First-principles data

3C-carborundum, gallium substituting for carbon, charge state +2, 3 unpaired electrons by r2SCAN -> Ga off-site displacement Δr 0.00 Å
wurtzite beryllium monoxide in P6$_{3}$mc, No. 186, gallium substituting for beryllium, in the q = +1 charge state by r2SCAN -> Ga off-site displacement Δr 0.02 Å